Calculated properties

| Formula | Case | Functional | Remark | Number of contacts from film Y to electrode Ta, normalized by interface area [per nm²] | Closest Y(film)···Ta(electrode) contact [Å] | Average length of interfacial contacts between Y atoms of the film and Ta atoms of the electrode [Å] |
|---|---|---|---|---|---|---|
| a shorted capacitor of wurtzite Al0.75Y0.25N (0001) between Ta-ended TaN(111) electrodes | 8 cation planes thick, ordered alloy with zigzag chains of the rarer cation, rock-salt TaN strained to fit the film, abrupt single-domain model, at the interface that the polarization points away from | r2SCAN+rVV10 | not checked against measurements; the electrode is strained by up to 7.8%; an electrode reconstructed | 8.1 | 3.19 | 3.23 |